DFT results

formula, symmetry, method, result
Cs2CeY2S6, C2/m, r2SCAN+SOC, valence-band spin-splitting energy 0.00 meV; linear spin-splitting coefficient for holes 0.00 eV Å; CB spin splitting 0.00 meV; spin-splitting coefficient αCB 0.00 eV Å
Sc2SbSe, R-3m, DFT (r2SCAN), selenium 4p occupation number per atom 4.8; normalized first moment of the occupied Se 4p projected density of states about EF -5.10 eV
Pa2BrCl8, C2/m, r2SCAN+rVV10, magnitude of the Pa spin magnetic moment with spin-orbit coupling 0.33 Bohr magnetons; total spin magnetic moment with spin-orbit coupling 0.79 μB per formula unit
C8H6O5Zn, Pca2_1, r2SCAN+rVV10, first-neighbor distance r(H–O) 0.98 Å; first-neighbor distance r(H–C) 1.08 Å; first-neighbor distance r(C–O) 1.27 Å; first-neighbor distance r(C–C) 1.39 Å; first-neighbor distance r(Zn–O) 1.95 Å
zirconium pyroarsenate, C2/c, DFT (r2SCAN), shear modulus 45.9 GPa; tensile modulus 116 GPa; Poisson's ratio σ 0.26; density 4.11 g/cm3; hydrostatic bulk modulus 75.9 GPa; universal anisotropy index A^U 1.5
Y2CuIn3, P3m1, DFT (r2SCAN), bare conduction-electron plasma energy Ep 2.11 eV; minimum unscreened plasma energy over polarizations 1.39 eV; lowest plasmon energy 12.08 eV; fraction of incident sunlight absorbed by an opaque specimen 46 %; daylight transmittance of a 10 nm film 21 %; bandwidth of hyperbolic dispersion 0.02 eV
RhGaGe, Ima2, DFT (r2SCAN), average Rh Bader charge -0.69 e; average Ga Bader charge 0.51 e; average Ge Bader charge 0.18 e
lithium manganese borate, P-6, r2SCAN+U shifted to the HSE06 gap, "no(589 nm) 1.74; n (E ∥ c, λ = 589 nm) 1.71"